Within r2SCAN with HSE06 band edges, Br_{O} in LiNbO3-type lithium tantalate (in the growth that favours it most, with chemical potentials relative to the elements of -1.73 eV for Br and -4.2 eV for O) (remark: not checked against measurements) is found to have a formation energy at the VBM for charge state +4 of -4.61 eV, a formation energy at the VBM for charge state +3 of -3.90 eV, a formation energy at the VBM for charge state +2 of -2.33 eV, a formation energy at the VBM for charge state +1 of -1.16 eV and a formation energy with the Fermi level at midgap of 1.56 eV. the aqueous species TiF(OH)3(H2O)2⁻ (octahedral, doublet) was studied in B3LYP-D4/C-PCM with 12 explicit outer waters, where its av. Ti–F bond distance equals 1.904 Å, its average Ti–OH bond length equals 2.009 Å, its average Ti–OH₂ bond length equals 2.348 Å, its hydrogen-bond number NHB (donor: solute, acceptor: outer waters) equals 7 and its hydrogen-bond number NHB (donor: outer waters, acceptor: solute) equals 8. A Ga atom (bonded to 4 O; 3.01 Å from the defect) at interstitial H (charge +1; as a hydroxyl; nearest metals Ga at 2.3 Å, Ga at 2.4 Å, Ga at 2.7 Å, Ga at 2.7 Å and Ga at 3.0 Å) in a-Ga2O3 was studied in LAK on r2SCAN geometries (remark: such values missed their lab check; a learned potential made the glass), where its ⁷¹Ga NMR quadrupolar coupling parameter C_Q equals 12.1 MHz. Within hybrid DFT (HSE06), Zn on Si's site in 4H-SiC (space group P63mc) (on the hexagonal site of Si, net spin 1 μB at charge -1 and 0 μB at charge -2) (remark: such values missed their lab check) is found to have an emission FWHM at 0 K for electron capture in charge state -1 of 0.39 eV and a 0 K emission peak width (FWHM) for capture of a VBM hole by the -2 charge state of 0.33 eV. Within r2SCAN+rVV10, polar Pca2₁ ZrO2 with cation-site fractions of 6.25% Al and 6.25% Ta ((001) film at -2% biaxial strain, one quasi-random Zr28Al2Ta2O64 cell, uniform polarization reversal with the polar and spacer layers swapping roles) is found to have a volume per cation site (TS) of 32.53 Å^3 and a computed band gap (at the transition state) of 4.2 eV. A Ga atom (bonded to 5 O; 3.70 Å from the defect) at an O vacancy holding one H (charge -1; as H on metal; the missing O was bonded to 1 In and 3 Ga; nearest metals Ga at 1.4 Å, Ga at 2.0 Å, Ga at 2.3 Å, In at 3.1 Å and Ga at 3.3 Å) in indium gallium oxide (amorphous, 1 In per 2 Ga) was studied in DFT (r2SCAN) (remark: such values missed their lab check; a learned potential made the glass; metals trap two of the electrons, and in HSE06 such forms are almost never as stable as charge +1), where its ⁷¹Ga NMR quadrupolar coupling parameter C_Q equals 16.1 MHz and its EFG asymmetry parameter η equals 0.28. Within binary-encounter-Bethe (BEB) theory on Hartree-Fock orbitals with an ωB97M-V threshold, gaseous RhClBr (name: bromochlororhodium) (remark: not checked against measurements) is found to have a ⟨σ_ion v⟩ for Maxwellian electrons at kT_e = 2 eV of 2.9e-16 m³/s and a ⟨σ_ion v⟩ for Maxwellian electrons at kT_e = 3 eV of 2.6e-15 m³/s. Within r2SCAN+rVV10, OH on GaAs(100) (2×2) with As dimers each bearing a single H (coverage 0.78 per nm², intact) (remark: at best metastable, as a reacted form is lower in r2SCAN+rVV10; a bond of the surface opens) is found to have a length of the shortest adsorbate-to-surface O-Ga bond of 2.02 Å and a largest adsorption-induced change in O-H bond length of 0.008 Å.